First-principles data

PET-OMAD-S (machine-learned potential) gives ordered In0.8Al0.2P0.2As0.8 (Cm, no. 8) a bulk modulus of 58 GPa. PET-MAD-S 1.6 (machine-learned potential) predicts that Ti4MoC2N3 (R3m) has a bulk modulus of 258 GPa. DFT (PBEsol) gives MnW (Pm-3m, no. 221) (remark: not the ground state) a bulk modulus of 289 GPa. PET-OMat-S (machine-learned potential) gives Al2Mg2Ba (Cm, no. 8) a bulk modulus of 32 GPa. PET-OMat-S (machine-learned potential) gives W3Ta5 (Im-3m, no. 229) a bulk modulus of 220 GPa. When Zn2Mg (C14, P63/mmc) is measured, the bulk modulus is 59.4 GPa. SevenNet-0 (machine-learned potential) predicts that C15 Zn2Mg (Fd-3m, no. 227) has a bulk modulus of 56 GPa. MACE-MPA-0 (machine-learned potential) predicts that Li2RbSb (Fm-3m, no. 225) has a bulk modulus of 27 GPa. MACE-MPA-0 (machine-learned potential) gives Ru3W (Pm-3m, no. 221) (at the lattice parameters of NbRu3) a bulk modulus of 274 GPa.